DFT results

## lead(II) oxide [No. 62]
sX-LDA results
theoretical energy band gap: 2.26 eV
lab value: PbO (phase not stated): band gap = 2.0 eV (indirect)

## GaSiO3 [P-31m], +1.5% shear strain between [1-100] and [0001]
r2SCAN results
theoretical energy band gap: 4.52 eV

## A15 Nb3Au, +1.5% strain applied along the [001] axis
rSCAN results
theoretical energy band gap: 0.00 eV
lab value: unstrained Nb3Au (A15, Pm-3n): band gap = 0 eV (a metal, no gap)

## Bi2 S1 Se2 [No. 12], at 0.5 GPa
CAM-B3LYP results
theoretical energy band gap: 3.96 eV